Calculated properties

According to rev-vdW-DF2, the band of the O-H stretch of hydrogen-bonded OH bonded to Si (one mode per cell) at the reacting site after the step B-O-H* + Hf(NMe2)4 → B-O-Hf(NMe2)3* + HNMe2 (earlier: BCl3 binds at O-H and loses Cl as HCl, then H2O replaces the grafted group's Cl with OH, releasing HCl (twice)) on (101) surface of α-cristobalite SiO2 with 4.9 Q³ silanols/nm² (in-plane cell area of 1.6 nm²) (remark: such values missed their lab check in r2SCAN+rVV10; the product may have lower forms) has a harmonic wavenumber of 3262 cm-1.